r2SCAN run on triclinic Ga5Al3P5As3 (space group P1, No. 1), neutral vacant Ga site (Vac_Ga) (site 1 of 5), 32-atom supercell (remark: doubtful: the moment doesn't fit the electron count, so bands are partly filled on this k-mesh) finished: net spin moment of the cell = 0.556 μB, largest spin moment on one atom = 0.110 μB
r2SCAN run on A-type Y2O3 (space group P-3m1, No. 164), Ag substituting for Y (Ag_Y), sublattice concentration 1/12 finished: net spin moment of the cell = 2.001 μB, largest spin moment on one atom = 0.599 μB